First-principles data

When the (010) surface of SnGeN2 in Ima2 (3.9 Å film) is calculated with PBE0@PBE, the calculated direct gap Eg,dir is 2.882 eV.